Calculated properties

niobium gallium carbide (Nb₂GaC) (R3̄m), Pb substitutional on Ga, substitution level 1/7 | PET-MAD-S 1.6 (machine-learned potential) | substitution energy 1.1 eV
Zn2GeO4 (I41/amd), Bi substituting for Ge, 1 in 4 | DFT (PBEsol) | substitution energy 2.8 eV